non-spin-polarized r²SCAN+rVV10//rev-vdW-DF2 predicts that SiClI* → SiI* + Cl* on NiSi(010) (remark: the same calculation in rev-vdW-DF2 missed its lab check; these minima needn't be the lowest) has a forward activation energy from the local minimum immediately preceding the transition state of 0.559 eV and a reverse activation barrier from the local minimum immediately after the transition state of 0.396 eV.

non-spin-polarized r²SCAN+rVV10//rev-vdW-DF2 in VASP predicts that Ti(CH3)Cl3* → Ti(CH3)Cl2* + Cl* on Al3Ti(110) (remark: the same calculation in rev-vdW-DF2 missed its lab check; these minima needn't be the lowest) has a forward activation energy from the local minimum immediately preceding the transition state of 0.620 eV and a reverse activation barrier from the local minimum immediately after the transition state of 0.015 eV.

non-spin-polarized r²SCAN+rVV10//rev-vdW-DF2 gives SiHCl3* → SiCl3* + H* on HfSi(210) (remark: the same calculation in rev-vdW-DF2 missed its lab check; these minima needn't be the lowest) a forward activation energy from the local minimum immediately preceding the transition state of 0.017 eV and a reverse activation barrier from the local minimum immediately after the transition state of 0.341 eV.

non-spin-polarized r²SCAN+rVV10//rev-vdW-DF2 predicts that the reaction AlH(CH3)Cl* → AlH(CH3)* + Cl* on η2-CuAl(001) (remark: the same calculation in rev-vdW-DF2 missed its lab check; these minima needn't be the lowest) has a forward activation energy from the local minimum immediately preceding the transition state of 0.424 eV and a reverse activation barrier from the local minimum immediately after the transition state of 0.355 eV.

non-spin-polarized r²SCAN+rVV10//rev-vdW-DF2 predicts that the reaction SiHSi* → SiH* + Si* on Rh(100) (remark: the same calculation in rev-vdW-DF2 missed its lab check; these minima needn't be the lowest) has a forward activation energy from the local minimum immediately preceding the transition state of 1.145 eV and a reverse activation barrier from the local minimum immediately after the transition state of 1.280 eV.